[PBEsol] cobalt disilicide in Fm-3m, off-center Ta on the Co site (remark: not checked against measurements): defect formation energy relative to the lowest-energy Ta site at the Co-rich limit where a native defect becomes spontaneous = 1.93 eV, defect formation energy relative to the lowest-energy Ta site at the Si-rich limit where a native defect becomes spontaneous = 1.08 eV, relative formation energy of Ta (most stable site = 0) at chemical potentials midway between the two limits = 1.51 eV
[r2SCAN] nickel monoaluminide in Pm-3m, tantalum-for-aluminum substitution (TaAl) (remark: not checked against measurements): defect formation energy relative to the lowest-energy Ta site at the Ni-rich limit where a native defect becomes spontaneous = 0.00 eV, defect formation energy relative to the lowest-energy Ta site at the Al-rich limit where a native defect becomes spontaneous = 0.00 eV, relative formation energy of Ta (most stable site = 0) at chemical potentials midway between the two limits = 0.00 eV
[PBEsol] scandium trialuminide in Pm-3m, tantalum-for-scandium substitution (TaSc) (remark: not checked against measurements): defect formation energy relative to the lowest-energy Ta site at the Al-rich limit where a native defect becomes spontaneous = 0.00 eV, defect formation energy relative to the lowest-energy Ta site at the Sc-rich limit where a native defect becomes spontaneous = 0.73 eV, relative formation energy of Ta (most stable site = 0) at chemical potentials midway between the two limits = 0.00 eV
[RPBE] moly disilicide in I4/mmm, tantalum-for-molybdenum substitution (TaMo) (remark: not checked against measurements): defect formation energy relative to the lowest-energy Ta site at the Mo-rich limit where a native defect becomes spontaneous = 1.52 eV, defect formation energy relative to the lowest-energy Ta site at the Si-rich limit where a native defect becomes spontaneous = 0.00 eV, relative formation energy of Ta (most stable site = 0) at chemical potentials midway between the two limits = 0.00 eV
[RPBE] TiSi2 in Fddd, Ta on Si's site, with a the shortest axis and c the longest (remark: not checked against measurements): defect formation energy relative to the lowest-energy Ta site at the Ti-rich limit where a native defect becomes spontaneous = 0.53 eV, defect formation energy relative to the lowest-energy Ta site at the Si-rich limit where a native defect becomes spontaneous = 5.58 eV, relative formation energy of Ta (most stable site = 0) at chemical potentials midway between the two limits = 3.05 eV
[RPBE] cobalt monosilicide in P2_13, tantalum-for-cobalt substitution (TaCo) (remark: not checked against measurements; it's magnetic in only some functionals): defect formation energy relative to the lowest-energy Ta site at the Co-rich limit where a native defect becomes spontaneous = 3.16 eV, defect formation energy relative to the lowest-energy Ta site at the Si-rich limit where a native defect becomes spontaneous = 0.00 eV, relative formation energy of Ta (most stable site = 0) at chemical potentials midway between the two limits = 1.43 eV